Compound; Symmetry; System; Theory; Result
HfZrO4; P-4m2; 1 + 1 superlattice; DFT-PBEsol; highest zone-centre vibration of the computed cell 649.1 cm⁻¹
AgCuZnSiTe2Se2; P1; -; DFT-HSE06; "highest zone-centre vibration of the computed cell 383.7 cm⁻¹; energy of mixing from AgCuZnSiSe4 and AgCuZnSiTe4 in the I-4 structure 12.18 meV/atom"
cubic BaIBr; F-43m; -; rVV10; "highest zone-centre vibration of the computed cell 103.7 cm⁻¹; energy of mixing from BaI2 and BaBr2 in the Fm-3m structure 27.37 meV/atom"
orthorhombic HfPdPtAu; F222; -; PET-OMAD-S (machine-learned potential); "highest zone-centre vibration of the computed cell 177.2 cm⁻¹; energy of mixing from HfPd2Au and HfPt2Au in the I4/mmm structure -7.780 meV/atom"